First-principles data

According to DFT (r2SCAN), SSe2Zn3 (#9) has a Zn 3d electron count per atom (filled states) of 10, a VBM-referenced center of mass of the occupied Zn 3d partial DOS of -6.35 eV, a Se 4p electron count per atom (filled states) of 5.2, a VBM-referenced center of mass of the occupied Se 4p partial DOS of -2.38 eV, a S 3p electron count per atom (filled states) of 5.2 and a VBM-referenced center of mass of the occupied S 3p partial DOS of -2.93 eV.
According to DFT (r2SCAN), Sc3Pt5 (Cmmm) has a free-carrier plasma frequency of 3.89 eV, a root-mean-square Fermi velocity of 4.70 ×10⁵ m/s, a ρ_0 × λ of 16.3 ×10⁻¹⁶ Ω m², a lowest free-carrier plasma energy of 3.08 eV, a largest principal plasma frequency of 4.46 eV and a ρλ product along the best axis of 13.0 ×10⁻¹⁶ Ω m².
At the r2SCAN+rVV10 shifted to the HSE06 gap level, Ba2MgS2Cl2 (I4/mmm) shows a photon energy at which the direct absorption coefficient reaches 1 μm⁻¹ of 4.49 eV, a calculated offset of the absorption onset above the band gap of 0.97 eV, a photon energy at which the direct absorption coefficient reaches 10 μm⁻¹ of 4.93 eV, a direct absorption coefficient at 589 nm of 0.00 per μm and an ideal solar cell efficiency for a 0.5 μm thick absorber with direct absorption only of 0.0 %.
According to DFT (r2SCAN), AlFe2GaRu2Ti2 (#115) has a d ln M/d ln V of 2.19 and a bulk modulus −V(∂P/∂V) of 183 GPa.